Calculated properties

| Compound | Symmetry | System | Functional | Remark | Result |
|---|---|---|---|---|---|
| orthorhombic Co2Se | Cmcm | same cell size and shape as Co2Te | rev-vdW-DF2 | - | mean nearest-neighbour distance 2.365 Å; average nearest-neighbor distance at the 4-coordinate Se site 2.368 Å |
| tetragonal Rb2NaZnF6 | I4/mmm | same cell size and shape as K2NaZnF6 | PBEsol | - | mean nearest-neighbour distance 2.160 Å; average nearest-neighbor distance at the 12-coordinate Rb site 2.935 Å |
| HfTiSSe2Te | Pm | +4.5% shear strain between [001] and [010] | r²SCAN+D3(BJ) | doubtful: the cells may differ in a second way, such as a distortion that only some of them made, so their differences needn't come from the stated change | mean nearest-neighbour distance 2.540 Å; smallest first-neighbour distance of hafnium 2.500 Å; longest Hf bond length in the first coordination shell 2.873 Å |
| SmB5C | P4mm | +1% biaxial strain in the (001) plane, other dimensions held | PBEsol | - | mean nearest-neighbour distance 1.805 Å; smallest first-neighbour distance of carbon 1.541 Å; longest C bond length in the first coordination shell 1.677 Å |
| WP2 | Cmc21 | +2.4% shear strain between [100] and [001] | r2SCAN | - | mean nearest-neighbour distance 2.259 Å; smallest first-neighbour distance of phosphorus 2.152 Å; longest P bond length in the first coordination shell 2.152 Å |
| orthorhombic Zr4InBi | Cmmm | +3% biaxial strain parallel to (100), zero out-of-plane strain | r2SCAN | - | mean nearest-neighbour distance 3.131 Å; smallest first-neighbour distance of zirconium 3.125 Å; longest Zr bond length in the first coordination shell 3.422 Å |
| monoclinic AlInPSb | Pm | same cell size and shape as AlGaPSb | r2SCAN | - | mean nearest-neighbour distance 2.422 Å; average nearest-neighbor distance at the 4-coordinate In site 2.601 Å |
| hexagonal TiMoS2Te2 | P-6m2 | same cell size and shape as ZrMoS2Te2 | r²SCAN+rVV10 | - | mean nearest-neighbour distance 2.622 Å; average nearest-neighbor distance at the 6-coordinate Ti site 2.515 Å |
| orthorhombic Fe3Pt | Cmmm | same cell size and shape as Fe3Ni | PBEsol | - | mean nearest-neighbour distance 2.348 Å; average nearest-neighbor distance at the 8-coordinate Pt site 2.467 Å |
| rhombohedral Y5SeP4 | R-3m | same cell size and shape as Sc5SeP4 | r2SCAN | - | mean nearest-neighbour distance 2.650 Å; average nearest-neighbor distance at the 6-coordinate Y site 2.675 Å |
| Fe4SnC2Se | P-6m2 | on the lattice of V4SnC2Se | r2SCAN | - | mean nearest-neighbour distance 2.197 Å; average nearest-neighbor distance at the 3-coordinate Fe site 2.028 Å |
| rhombohedral Pb8Si7C | R3m | same cell size and shape as Sn8Si7C | r2SCAN | - | mean nearest-neighbour distance 2.468 Å; d_avg (Pb site to first-shell neighbours) 2.626 Å |
| VNi6Si | P4/mmm | +1.6% uniaxial strain along [100], other dimensions held | r2SCAN | - | mean nearest-neighbour distance 2.464 Å; smallest first-neighbour distance of silicon 2.459 Å; longest Si bond length in the first coordination shell 2.495 Å |
| monoclinic BaSrMgGa2Sb4 | Cm | same cell size and shape as BaSrMgGa2As4 | r2SCAN | - | mean nearest-neighbour distance 2.785 Å; d_avg (Sb site to first-shell neighbours) 2.692 Å |
| Hg6S5Se | P31m | on the lattice of Cd6S5Se | r2SCAN | - | mean nearest-neighbour distance 2.555 Å; average nearest-neighbor distance at the 4-coordinate Hg site 2.567 Å |
| tetragonal TiTa2Al2 | P4/mbm | same cell size and shape as TiMo2Al2 | r2SCAN | - | mean nearest-neighbour distance 2.522 Å; average nearest-neighbor distance at the 6-coordinate Ta site 2.625 Å |
| orthorhombic LaSO | Cmce | strained +1.2% in shear between [100] and [001] | PBEsol | - | mean nearest-neighbour distance 2.279 Å; smallest first-neighbour distance of oxygen 2.365 Å; longest O bond length in the first coordination shell 2.403 Å |
| CrVF6 | R-3 | on the lattice of CrMoF6 | PBEsol | - | mean nearest-neighbour distance 1.930 Å; average nearest-neighbor distance at the 6-coordinate V site 1.933 Å |
| hexagonal NbTe2 | P-6m2 | -3% strain along [1-100], no Poisson relaxation | r²SCAN+D3(BJ) | - | mean nearest-neighbour distance 2.770 Å; smallest first-neighbour distance of tellurium 2.764 Å; longest Te bond length in the first coordination shell 2.796 Å |
| rhombohedral PbHfS3 | R3c | -2.4% biaxial strain parallel to (0001), zero out-of-plane strain | HSE06 | - | mean nearest-neighbour distance 2.539 Å; smallest first-neighbour distance of lead 2.873 Å; longest Pb bond length in the first coordination shell 2.951 Å |
| W6InSn | Pm-3 | on the lattice of Nb6InSn | r2SCAN | - | mean nearest-neighbour distance 2.729 Å; average nearest-neighbor distance at the 14-coordinate W site 3.082 Å |
| Cr3FeS4 | I-42m | on the lattice of Cu3FeS4 | PBEsol | doubtful | mean nearest-neighbour distance 2.177 Å; average nearest-neighbor distance at the 4-coordinate Cr site 2.244 Å |
| tetragonal Zr5WZn2 | I4/mmm | -3% biaxial strain parallel to (110), zero out-of-plane strain | r2SCAN | - | mean nearest-neighbour distance 2.867 Å; smallest first-neighbour distance of zinc 2.855 Å; longest Zn bond length in the first coordination shell 3.450 Å |
| tetragonal Fe3PdNi12 | P4/mmm | strained +3% in shear between [001] and [110] | PBEsol | - | mean nearest-neighbour distance 2.430 Å; smallest first-neighbour distance of nickel 2.407 Å; longest Ni bond length in the first coordination shell 2.592 Å |
| tetragonal Sr2Pt3AuGa4 | P-4m2 | +2% biaxial strain parallel to (001), zero out-of-plane strain | r2SCAN | - | mean nearest-neighbour distance 2.737 Å; smallest first-neighbour distance of platinum 2.547 Å; longest Pt bond length in the first coordination shell 2.608 Å |
| monoclinic Rh2Co | Cm | 120° spin-spiral state | PBEsol | - | mean nearest-neighbour distance 2.550 Å |
| monoclinic NbMoCr3C2 | Cm | +2% strain along [001], no Poisson relaxation | r2SCAN | - | mean nearest-neighbour distance 2.132 Å; smallest first-neighbour distance of chromium 2.034 Å; longest Cr bond length in the first coordination shell 2.355 Å |
| orthorhombic Zr2MnIr2CuAl2 | Fmm2 | +2.25% biaxial strain parallel to (100), zero out-of-plane strain | r2SCAN | - | mean nearest-neighbour distance 2.682 Å; smallest first-neighbour distance of iridium 2.688 Å; longest Ir bond length in the first coordination shell 3.260 Å |
| Mo2In2C | P63/mmc | +2% biaxial strain in the (0001) plane, other dimensions held | r2SCAN | - | mean nearest-neighbour distance 2.436 Å; smallest first-neighbour distance of indium 2.856 Å; longest In bond length in the first coordination shell 3.219 Å |
| orthorhombic OsB2 | Pmmn | same cell size and shape as FeB2 | r2SCAN | - | mean nearest-neighbour distance 1.841 Å; average nearest-neighbor distance at the 8-coordinate Os site 2.081 Å |
| BaZnBiH | P3m1 | on the lattice of SrZnBiH | PBEsol | - | mean nearest-neighbour distance 2.170 Å; average nearest-neighbor distance at the 3-coordinate Ba site 2.614 Å |
| monoclinic MoAs2 | C2/m | +3.6% biaxial strain parallel to (001), zero out-of-plane strain | r2SCAN | - | mean nearest-neighbour distance 2.614 Å; smallest first-neighbour distance of arsenic 2.552 Å; longest As bond length in the first coordination shell 3.049 Å |